Calculated properties

compound, space group, system, functional, result, measured
PdNb₂Ti, F4̄3m, -, r²SCAN, "ħω_p (intraband, unscreened) 3.47 eV; lowest plasmon energy 10.21 eV; −ε_1/ε_2 at 633 nm 0.29; fraction of incident sunlight absorbed by an opaque specimen 29 %; light transmittance τ_v of a 10 nm layer 10 %; average interband ε₂ between 800 and 2500 nm 78", -
Ni₂Na₂KO₄, P2₁/c, -, r2SCAN+U, bulk modulus B 60 GPa, -
AuSbO4, C2/c, 121Sb Mössbauer spectrum, r²SCAN, Sb isomer shift relative to InSb 5.60 mm/s; eQV_zz(Sb) 10.76 mm/s; EFG tensor eigenvalue V_zz for Sb -24.5 ×10²¹ V/m²; asymmetry parameter of the electric field gradient at Sb 0.25, -
Ta₂Zn₂O₇, C2/m, -, r²SCAN, "E_g (r2SCAN, no SOC) 3.93 eV", -
Sn₂AuFe, P3̄m1, -, r²SCAN, volume-normalised absorption cross-section of a small spherical particle in water over 400–700 nm 13 μm²/μm³; volume-normalised absorption cross-section of a small spherical particle in water over 700–1350 nm 3.9 μm²/μm³, -
ordered YMg₀.₅Zn₁.₅Ga₂, P4̄m2, -, r²SCAN, shear modulus 49.0 GPa; elastic modulus 122 GPa; Poisson ratio (ν) 0.24; density ρ 6.03 g cm⁻³; bulk modulus under hydrostatic loading 79.4 GPa; universal elastic anisotropy (A_U) 0.06, -
Al₇Th₂, Pbam, -, r²SCAN, per-atom electron population of the occupied Th(6d) states 3.1; occupied Th 6d band center relative to the Fermi level -2.40 eV; per-atom electron population of the occupied Th(5f) states 0.5; occupied Th 5f band center relative to the Fermi level -1.44 eV; per-atom electron population of the occupied Al(3p) states 2.0; occupied Al 3p band center relative to the Fermi level -3.24 eV, -
MnAg₂LaCl₈, P1̄, -, r2SCAN+U+rVV10, saturation magnetization 0.16 T, -
Hg₄As₂O₇, Pnma, -, r²SCAN, n-type DOS effective mass 0.32 m₀; electron effective density of states (Nc) at 300 K 4.5e+18 cm⁻³; spacing of the two lowest CBs 0.30 eV; effective hole mass 0.86 m₀; hole DOS mass m_dh 1.1 m₀; valence band effective density of states N_v at 300 K 2.7e+19 cm⁻³, -
Er₅Si₃, P6₃/mcm, -, r²SCAN, shear modulus 61.4 GPa; elastic modulus 147 GPa; Poisson ratio (ν) 0.20; density ρ 8.12 g cm⁻³; bulk modulus under hydrostatic loading 79.5 GPa; universal elastic anisotropy (A_U) 0.10, density = 8.267 g/cm³ (X-ray)
NaY(BH4)4, C2221, -, HSE06, calculated direct band gap 7.30 eV; calculated energy gap including spin-orbit interaction 7.22 eV, -
HgNaFr₂F₆, Fm3̄m, -, r²SCAN, ΔE_f -2.32 eV per atom, -